Simulation summary

| formula | symmetry | case | method | remark | result |
|---|---|---|---|---|---|
| one Li atom on ideal, vacancy-free freestanding monolayer graphene | - | at the relaxed adatom position | r²SCAN+rVV10 | - | Q_B(Li) 0.92 e; shortest Li–C interatomic distance 2.24 Å |
| CoSi2 | Fm-3m | Li on Co's site | r²SCAN | - | net Bader charge of lithium 0.78 e; μ(Li) 0.0 Bohr magnetons; V_rel 3.9 Å3; d_min(Li-Si) 2.38 Å |
| one Li atom on free-standing monolayer 1H-WSe2 with one Se vacancy in the upper face | - | where it lands from below | r²SCAN+rVV10 | - | Q_B(Li) 0.90 e; Li magnetic moment (Hirshfeld) 0.00 Bohr magnetons; total spin moment M_tot 1 Bohr magnetons; shortest Li–Se interatomic distance 2.46 Å |
| lithium interstitial in amorphous GeO2 | - | net charge +1, mean of per-cell minimum-energy sites | r²SCAN | a learned potential made the glass | Q_B(Li) 0.93 e; total spin moment M_tot 0 Bohr magnetons |